Calculated properties

| Crystal | Method | Valence offset (film less substrate) [eV] | Conduction offset (film less substrate) [eV] |
|---|---|---|---|
| SiO2(101) [I-42d]/orthorhombic As2O5(101) heterostructure, lattice match 2 | r²SCAN+rVV10 with HSE06 band edges | -0.630 | 3.41 |